Formula, Space group, Theory, Formation energy [eV/atom]
La3Cu4Zn4, Immm, r2SCAN, -0.26
Ce₂Pd₃Si₃, #59, r2SCAN, -0.95
Mn₃NiAs₄, #10, r2SCAN, -0.36
Ca₃Au₇Si₄, #12, r2SCAN, -0.52
La4Y15Sc, P4/mmm, r2SCAN, 0.04
CsRb₂InI₄, #10, r2SCAN+rVV10, -1.39
Sc₈PtAl₂, #71, r2SCAN, -0.43
BaIr₂Si₉, #15, r2SCAN, -0.43
Cs₃La(AsO₄)₂, #164, r2SCAN, -2.20
Na₃GdBr₃Cl₃, #146, r2SCAN+rVV10, -2.13
V₃Ru₃Pt₂, #47, r2SCAN, -0.39
K₂AuU₂Se₆, #12, r2SCAN+rVV10, -1.23
CsGdZnTeSe2, Cmcm, r2SCAN+rVV10, -1.51
TiTaMnFe, P4mm, r2SCAN, -0.14
Rb₂LiNbS₄, #2, r2SCAN+rVV10, -1.44
Tl₄AtBr₃, #65, r2SCAN+rVV10, -0.82